Simulation summary

MACE-MPA-0 (machine-learned potential) gives monoclinic ordered Si0.5Ge0.5 (Cm, no. 8) an incompressibility of 78 GPa.